Computed values

Task: estimate the PBEsol result for BrCsH₂Sn (Cm).
Answer: mean distance from the H site to its first shell of neighbours 1.809 Å